Ba₃Hf₂VO₉ in P3̄m1, neutral antisite vanadium on the Hf sublattice, 30-atom cell; DFT-r2SCAN; mean outward displacement of first-shell atoms from the defect site: -0.084 Å; displacement d_max of the most displaced host atom: 0.098 Å
Ta₂Nb₂As₅P₃ in Cm, neutral antisite As on the Ta sublattice (AsTa) (next to 4 As, 1 Nb, 4 P and 2 Ta), 36-atom cell; DFT-r2SCAN; mean outward displacement of first-shell atoms from the defect site: 0.097 Å; displacement d_max of the most displaced host atom: 0.204 Å
Cs4CdZnPb2 in C2/m, neutral Cd vacancy, 32-atom cell; DFT-r2SCAN; mean outward displacement of first-shell atoms from the defect site: -1.087 Å; displacement d_max of the most displaced host atom: 1.092 Å
Ag₁₄SnGe in Amm2, neutral vacant Ag site (VAg) (site 4 of 7), 32-atom cell; DFT-r2SCAN; mean outward displacement of first-shell atoms from the defect site: -0.028 Å; displacement d_max of the most displaced host atom: 0.054 Å
Hf₂V₃Rh in R3̄m, neutral antisite Rh on the vanadium sublattice (Rh(V)), 24-atom cell; DFT-r2SCAN; mean outward displacement of first-shell atoms from the defect site: 0.015 Å; displacement d_max of the most displaced host atom: 0.065 Å
HfCoP in Pnma, neutral P vacancy, 24-atom cell; DFT-r2SCAN; mean outward displacement of first-shell atoms from the defect site: -0.033 Å; displacement d_max of the most displaced host atom: 0.157 Å
Pd₇Cu in Fm3̄m, neutral vacant Cu site (VCu), 32-atom cell; DFT-r2SCAN; mean outward displacement of first-shell atoms from the defect site: -0.013 Å; displacement d_max of the most displaced host atom: 0.013 Å
WFe₄Zn in F4̄3m, neutral vacant Zn site (VZn), 24-atom cell; DFT-r2SCAN; mean outward displacement of first-shell atoms from the defect site: -0.019 Å; displacement d_max of the most displaced host atom: 0.034 Å
LaNiGa in P6₃/mmc, neutral vacant Ni site (VNi), 24-atom cell; DFT-r2SCAN; mean outward displacement of first-shell atoms from the defect site: 0.172 Å; displacement d_max of the most displaced host atom: 0.172 Å
YPd₃Se₄ in Pm3̄n, neutral antisite Pd on the Se sublattice (PdSe), 32-atom cell; DFT-r2SCAN; mean outward displacement of first-shell atoms from the defect site: 0.078 Å; displacement d_max of the most displaced host atom: 0.110 Å
Fe₄Co₂Pt₅Ni₅ in Amm2, neutral antisite Co on the Pt sublattice (CoPt) (next to 4 Fe, 4 Ni and 4 Pt), 32-atom cell; DFT-r2SCAN; mean outward displacement of first-shell atoms from the defect site: -0.047 Å; displacement d_max of the most displaced host atom: 0.059 Å
Ga₇AlSe₅S₃ in P3m1, neutral vacant Se site (VSe) (site 1 of 5), 48-atom cell; r2SCAN+D3(BJ); mean outward displacement of first-shell atoms from the defect site: -0.325 Å; displacement d_max of the most displaced host atom: 0.328 Å
In₂Ga₂SSe₃ in Pm, neutral antisite Se on the S sublattice (SeS) (next to 3 Ga), 32-atom cell; r2SCAN+D3(BJ); mean outward displacement of first-shell atoms from the defect site: 0.044 Å; displacement d_max of the most displaced host atom: 0.050 Å
Ti₆PtGe₂ in P6̄2m, neutral antisite Pt on the Ti sublattice (PtTi) (6-fold site), 27-atom cell; DFT-r2SCAN; mean outward displacement of first-shell atoms from the defect site: 0.029 Å; displacement d_max of the most displaced host atom: 0.085 Å
TiV₂Mn in Immm, neutral vacant Mn site (Va(Mn)), 36-atom cell; DFT-r2SCAN; mean outward displacement of first-shell atoms from the defect site: -0.061 Å; displacement d_max of the most displaced host atom: 0.078 Å
Mg15Bi in P-6m2, neutral Mg vacancy (site 4 of 5), 32-atom cell; DFT-r2SCAN; mean outward displacement of first-shell atoms from the defect site: -0.034 Å; displacement d_max of the most displaced host atom: 0.103 Å